Simulation summary

When Ga–O bond cleavage in the Ga silicate cluster model [Ga(OH)₃-OSi(OH)₃]⁻ by OH⁻ in aqueous solution (3 further explicit waters, etchant at 1 mol/L, hydrolysis) is calculated with PBE0-D3(BJ)/SMD//B3LYP-D4 (remark: this method missed its lab check; continuum solvation is poor at so high a charge; the metal has fewer neighbors than in many solids, so may react far more easily than its film; the metal may hold too few waters; ωB97M-V's barriers on metals are below measured ones; forms with a further bridge, which can be much lower, were left out), the maximum Gibbs energy rise from the reactants or any minimum to a later transition state at 25 °C is 36.7 kJ mol⁻¹ and the decadic logarithm of the Eyring–Polanyi rate per bond in s⁻¹ at 25 °C with etchant at 1 mol dm⁻³ is 6.4.
When ZnEt2 adsorbed on bare Ge(111), with adatoms and rest atoms (2×2) (coverage 0.60 per nm², reacted: split into ZnC2H5 (on Ge) and C2H5 (on Ge), 1 Zn-C bond opened) is calculated with RPBE-D3//r²SCAN+rVV10 (remark: the same calculation in r2SCAN+rVV10 missed its lab check; other products may be lower), the energy change on reactive adsorption of the gas-phase molecule (negative if exothermic) is -1.52 eV.